First-principles data

amorphous HfTiAlLaOx (Hf:Ti:Al:La = 48:22:15:15) by r²SCAN (remark: a learned potential made the glass) -> low-frequency dielectric constant 19.514
amorphous InAlZnSnOx (In:Al:Zn:Sn = 38:25:19:18) by r²SCAN (remark: a learned potential made the glass) -> low-frequency dielectric constant 14.948
amorphous Ge–Se–S (9 at.% Ge, 83 at.% Se and 8 at.% S) by r²SCAN (remark: a learned potential made the glass) -> low-frequency dielectric constant 7.217
amorphous ZnSnGaOx (Zn:Sn:Ga = 51:28:21) by r²SCAN (remark: a learned potential made the glass) -> low-frequency dielectric constant 13.089
amorphous HfSrZrAlOx (Hf:Sr:Zr:Al = 35:23:22:20) by r²SCAN (remark: a learned potential made the glass) -> low-frequency dielectric constant 15.724
amorphous HfSrLuOx (Hf:Sr:Lu = 62:23:15) by r²SCAN (remark: a learned potential made the glass) -> low-frequency dielectric constant 16.661
amorphous hafnium zirconium titanium oxide (Zr/(Hf+Zr+Ti) = 0.32, Ti/(Hf+Zr+Ti) = 0.15) by r²SCAN (remark: a learned potential made the glass) -> low-frequency dielectric constant 23.459
amorphous Ge16Te50S34 by r2SCAN+rVV10 (remark: a learned potential made the glass; the alloy has partly unmixed) -> ε_s 17.9
amorphous aluminum yttrium oxide (Al0.91Y0.09O1.5) by r²SCAN (remark: a learned potential made the glass) -> low-frequency dielectric constant 9.759
amorphous TiSrZrHfOx (Ti:Sr:Zr:Hf = 54:22:15:9) by r²SCAN (remark: a learned potential made the glass) -> low-frequency dielectric constant 21.844
amorphous Ge–As–Sb–Te (22 at.% Ge, 11 at.% As, 5 at.% Sb and 62 at.% Te) by r²SCAN (remark: a learned potential made the glass) -> low-frequency dielectric constant 26.698
amorphous TaTiAlNbOx (Ta:Ti:Al:Nb = 51:28:16:5) by r²SCAN (remark: a learned potential made the glass) -> low-frequency dielectric constant 18.522